Computed values

β-Si3N4(0001) with 6.0 NH2 and 6.0 NH per nm², band of the bend of NH bonded to two Si (the higher in wavenumber of 2 such; 2 modes per cell) at the reacting site before the step N-H* + MoF6 → N-MoF5* + HF, 1.5 nm² cell / rev-vdW-DF2 (remark: such values missed their lab check in r2SCAN+rVV10) / harmonic wavenumber (intensity-weighted mean): 1192 cm-1
Si, substitutional Sb impurity neighboring a N interstitial, charge 0, Cs symmetry, local vibrational mode: the 3rd highest of 3, mostly of atoms other than the defect's N / PBEsol at r2SCAN's lattice / harmonic wavenumber (64-site cell, one k-point): 558 cm-1